According to r2SCAN on HSE06 geometries, Zr-site Y next to O-site F in ZrHfO<sub>4</sub> [Pc] (polar orthorhombic phase, Hf and Zr in alternate (001) planes, charge +1, spin 1/2, on the O site with 1 Hf and 2 Zr at a mean 2.11 Å, about C1 symmetry, nucleus: Y with 1 F at 2.20 Å and 6 O at 2.20 to 2.37 Å, part of the defect, 2.37 Å from the atom with the most spin) (remark: a lower, rearranged state exists) has a Voronoi spin population of the atom of -0.002 electrons.

According to r2SCAN on r2SCAN+rVV10 geometries, a surface Ti atom (bonded to 5 O, and to S of the adsorbate; 0.8 Å below the adsorbate-free surface's top heavy atom) beside intact adsorbed thiophene on pristine anatase TiO<sub>2</sub>(101) (coverage 0.86 per nm²) (remark: less sure, as electrons probably drifted into a level that the hole pulls down) has a net Bader charge of the core-ionized titanium atom, core-hole charge included of 2.04 e.

At the GGA-PBEsol level, a single Mg atom adsorbed at the B step edge (triangular microfacet) of Pd(111) (remark: the program warned about an electronic state) shows a shortest distance to an Pd atom at the bottom of the step of 2.56 angstrom, a Bader charge at the foot of the step of 1.40 e and a Hirshfeld local magnetic moment magnitude at the bottom of the step of 0.00 μB.

According to HISS, an O vacancy with 2 N in place of 2 O beside it near the interface of amorphous HfO2 on amorphous In2O3 (1.3 Å into the amorphous In2O3 from interface 1) (remark: one site in one model; shallow levels aren't counted; the defect moves or rebonds away from this site; a more oxidized form may be more stable) has a stable charge state q at E<sub>F</sub> = E<sub>V</sub> (amorphous In<sub>2</sub>O<sub>3</sub>) of 6 e.

At the DD-r2SCAN level, S on O's site next to a vacancy of O in monoclinic HfO2 [P21/c] (on the O site with 3 Hf neighbours at a mean 2.08 Å and the O site with 3 Hf neighbours at a mean 2.08 Å, net spin 0 μB at charge +2 and 1 μB at charge +1, in a metastable form at charge +1) (remark: it has rearranged away from the named sites; such values missed their lab check) shows a luminescence band width at 0 K for capture of an electron by the defect with charge +2 of 0.42 eV.

At the r2SCAN+rVV10 on rev-vdW-DF2 geometries level, an ordered monolayer of the carboxylic acid C13H26O2 (R-COOH → RCOO* + H*, R = dodecyl, H* on a surface anion) on pristine (110) face of RuO<sub>2</sub> (3.4 molecules per nm², 2 per cell) (remark: not checked against measurements; r2SCAN+rVV10's magnetism here may be an artefact; without spin, though the layer may be magnetic) shows an energy of reaction per attached molecule starting from the unfunctionalised substrate and the gas (negative if downhill) of -3.46 eV.

At the TASK on r2SCAN geometries level, Hg-doped GaAs (F-43m, 3.4×10²⁰ cm⁻³, 1.56% of Ga sites substituted) (periodic array of neutral dopants, at the undoped r2SCAN lattice, no spin-orbit coupling) (remark: not checked against measurements) shows a depth of the Fermi level below the VBM of 0.138 eV and an E<sub>C</sub> − E<sub>F</sub> of 1.583 eV.

At the HSE level, O-site S next to O-site C in α-quartz SiO<sub>2</sub> [P3<sub>2</sub>21] (in its lowest form at each charge) (remark: not checked against measurements) shows a defect relaxation volume in charge state +1 at E<sub>F</sub> = E<sub>VBM</sub> of -1.0 Å^3 and an Ω<sub>rel</sub> for q = +1 with E<sub>F</sub> at the conduction-band minimum of 15.9 Å^3.